Compound & Symmetry & Theory & Cell volume per atom [Å³/atom] \\
\hline
YSc$_{2}$InN$_{4}$ & No. 139 & DFT-PBEsol & 12 \\